## Hf2CN (space group I41/amd), P substituting for N, 1 in 8
DFT-HSE06 results
remark: doubtful: it includes the strain energy of another functional's geometry
substitution energy: 3.0 eV

## rhombohedral Ba2MgAu6Si (space group R-3m), In atom occupying an Au lattice site (InAu), site fraction 1/18
DFT-HSE06 results
density of states within about 0.4 eV of the Fermi level: 0.370 states/eV per atom